Computed values

BEEF-vdW predicts that CdZn4SeTe4 [Imm2] (remark: doubtful: it includes the strain energy of another functional's geometry) has a formation enthalpy of -0.50 eV per atom.

DFT-PBEsol gives LiBaBiICl5 [P1] a formation enthalpy of -1.65 eV per atom.

DFT (LDA) gives TaV4Pd [Cmmm, No. 65] (remark: doubtful: it includes the strain energy of another functional's geometry) a formation enthalpy of -0.07 eV per atom.

PET-OMAD-S (machine-learned potential) gives Mg6Ga2N [Fm-3m, No. 225] a formation enthalpy of -0.30 eV per atom.

DFT-PBEsol predicts that ordered Ta0.8Nb0.2C [I4/m, No. 87] has a formation enthalpy of -0.67 eV per atom.

r2SCAN+D3(BJ) predicts that ordered ZrI2.5Cl0.5 [Amm2, No. 38] has a formation enthalpy of -1.51 eV per atom.

DFT-PBEsol predicts that SrSiAs2 [I-42d, No. 122] has a formation enthalpy of -0.61 eV per atom.

r2SCAN+SOC predicts that Rb2TcCl2I4 [C2/m, No. 12] (remark: doubtful: it includes the strain energy of another functional's geometry) has a formation enthalpy of -1.13 eV per atom.

DFT-r2SCAN predicts that ScInTe2 [R-3m] has a formation enthalpy of -1.01 eV per atom.

DFT-r2SCAN gives SrZnGa [Imm2] a formation enthalpy of -0.43 eV per atom.

optB88-vdW gives Pt2ZnSi2 [C2/m, No. 12] (remark: doubtful: it includes the strain energy of another functional's geometry) a formation enthalpy of -0.39 eV per atom.

optB88-vdW gives CaTl2I4 [C2/m, No. 12] (remark: doubtful: it includes the strain energy of another functional's geometry) a formation enthalpy of -1.45 eV per atom.

DFT-PBEsol gives Zr3Nb3Au2 [R32, No. 155] a formation enthalpy of -0.28 eV per atom.

DFT-PBEsol gives Ba2Sr2SnS5 [Cm, No. 8] a formation enthalpy of -1.80 eV per atom.

optB88-vdW gives Nb3Rh [Fm-3m] (remark: doubtful: it includes the strain energy of another functional's geometry) a formation enthalpy of -0.22 eV per atom.

BEEF-vdW predicts that Rb2KAt3 [P-3m1] (remark: doubtful: it includes the strain energy of another functional's geometry) has a formation enthalpy of -1.58 eV per atom.

GAM gives Ti2FeCoSb2 [I-42d, No. 122] (remark: doubtful: it includes the strain energy of another functional's geometry) a formation enthalpy of -0.05 eV per atom.

DFT-PBEsol gives Nb6WMo5 [Immm, No. 71] a formation enthalpy of -0.11 eV per atom.

mBEEF gives Cu2SiTe3 [Cc, No. 9] (remark: doubtful: it includes the strain energy of another functional's geometry) a formation enthalpy of -0.12 eV per atom.

SevenNet-0 (machine-learned potential) gives Co4P4TeSe3 [Pc, No. 7] a formation enthalpy of -0.44 eV per atom.

DFT-r2SCAN gives AgGa4Al3 [C2/m, No. 12] a formation enthalpy of 0.10 eV per atom.

DFT-r2SCAN predicts that Sc3HfTi4N8 [C2/m] has a formation enthalpy of -2.07 eV per atom.

DFT-r2SCAN gives Sr2Cu3Al6 [P-62m, No. 189] a formation enthalpy of -0.25 eV per atom.

DFT (LDA) gives Hf3CuGa3 [C2/m, No. 12] (remark: doubtful: it includes the strain energy of another functional's geometry) a formation enthalpy of -0.48 eV per atom.

MACE-MPA-0 (machine-learned potential) predicts that LaY5Al4 [P4/mmm, No. 123] has a formation enthalpy of -0.34 eV per atom.

PET-OMat-S (machine-learned potential) predicts that LaScC [Pmmn, No. 59] has a formation enthalpy of -0.32 eV per atom.

PET-OMat-S (machine-learned potential) gives W2Pd12InGa [I4/mmm, No. 139] a formation enthalpy of -0.27 eV per atom.

DFT-HSE06 predicts that MgCd7Ga [Fmm2, No. 42] has a formation enthalpy of -0.01 eV per atom.

DFT-PBEsol predicts that PbGeSn4S4TeSe [Cm, No. 8] has a formation enthalpy of -0.36 eV per atom.

TM predicts that GaAlIn4P3Sb3 [Pmm2] has a formation enthalpy of -0.12 eV per atom.

SevenNet-l3i5 (machine-learned potential) predicts that AlGa3Ge4O14 [P1, No. 1] has a formation enthalpy of -1.85 eV per atom.

DFT (LDA) gives AgAlO2 [I-42d] a formation enthalpy of -2.10 eV per atom.